Calculated properties

baddeleyite (zirconium(IV) oxide), Co_Zr, charge +1, spin 2, about C1 symmetry, nucleus: Co with 6 O at 1.73 to 2.19 Å, part of the defect and with the most spin by HSE (remark: transition-metal guests' couplings missed their lab check; a lower, rearranged state exists; the ground state is unsure; the orbital term is left out, and may be large) => isotropic hyperfine coupling constant of ⁵⁹Co -67.8 MHz, ⁵⁹Co anisotropic HFCC T (A∥ = a_iso + 2T) 30.3 MHz
alpha-aluminum(III) oxide, Co_Al, charge +1, spin 1/2, about C3 symmetry, nucleus: Co with 6 O at 1.86 to 1.90 Å, part of the defect and with the most spin by r2SCAN on HSE06 geometries (remark: transition-metal guests' couplings missed their lab check; the orbital term is left out, and may be large; in a test radical the isotropic part was over 25% off the all-electron value) => isotropic hyperfine coupling constant of ⁵⁹Co -99.5 MHz, ⁵⁹Co anisotropic HFCC T (A∥ = a_iso + 2T) 108 MHz
gallium mononitride, Co_Ga, charge +1, spin 5/2, about C3v symmetry, nucleus: Co with 4 N at 1.90 to 1.91 Å, part of the defect and with the most spin by HSE (remark: transition-metal guests' couplings missed their lab check; the orbital term is left out, and may be large) => isotropic hyperfine coupling constant of ⁵⁹Co -142 MHz, ⁵⁹Co anisotropic HFCC T (A∥ = a_iso + 2T) 0.91 MHz
cubic carbon (space group Fd-3m), Co_C, charge -1, spin 1, about C3v symmetry, nucleus: Co with 4 C at 1.76 Å, part of the defect and with the most spin by HSE (remark: transition-metal guests' couplings missed their lab check; the orbital term is left out, and may be large) => isotropic hyperfine coupling constant of ⁵⁹Co -46.0 MHz, ⁵⁹Co anisotropic HFCC T (A∥ = a_iso + 2T) -113 MHz
sinoite (disilicon dinitride oxide), Co_Si, charge +1, spin 3, about C1 symmetry, nucleus: Co with 1 O at 1.74 Å and 3 N at 1.80 to 1.91 Å, part of the defect and with the most spin by r2SCAN on HSE06 geometries (remark: transition-metal guests' couplings missed their lab check; the orbital term is left out, and may be large; in a test radical the isotropic part was over 25% off the all-electron value) => isotropic hyperfine coupling constant of ⁵⁹Co -88.5 MHz, ⁵⁹Co anisotropic HFCC T (A∥ = a_iso + 2T) 8.53 MHz